Compound & Symmetry & System & Functional & Remark & Result \\
\hline
scheelite-type ZrGeO4 (001) & - & 13.2-Å-thick slab & optB88-vdW & - & calculated lowest direct band-gap energy E_dir 3.845 eV \\
Ta2TiVC4 & C2/m & (010) surface, 6.1 Å film & GGA-PBEsol & - & average nearest-neighbor distance 2.051 Å; film thickness t from the outermost nuclear positions 4.623 Å; shortest interatomic contact 1.942 Å \\
Mg1 Se2 Zn1 & P3m1, no. 156 & neutral zinc vacancy (site 1 of 3), 36-atom host supercell & GGA-PBE & - & avg. 1NN radial relaxation around the defect (+ outward, − inward) 0.076 Å; maximum host-atom displacement Δr_max 0.209 Å \\
Nb1 S8 Sn1 W2 & P-6m2, no. 187 & sulfur-site selenium (site 2 of 4), substituted fraction x = 1/24 & PET-MAD-S 1.6 (machine-learned potential) & doubtful: it includes the strain energy of another functional's geometry & ΔE_sub 0.4 eV \\
Ge1 Hf2 O8 Sn1 & P2, no. 3 & - & HSE06@PBE & - & calculated bandgap energy 4.8 eV \\
Br1 Cd2 Cl1 H2 O2 (11-20) & P3m1, no. 156 & 5.5-Å-thick slab & GGA-PBEsol & - & ionization energy 6.9 eV \\
sinoite (Si2N2O) & - & (010) surface plane, 8.3-Å-thick slab & GGA-PBE & - & E_surf 2.0 J m-2 \\
Ga1 In3 Se2 Te2 (100) & C2, no. 5 & 4.1-Å-thick slab & HSE & doubtful: the cells may differ in a second way, such as a distortion that only some of them made, so their differences needn't come from the stated change & calculated bandgap energy 2.1 eV \\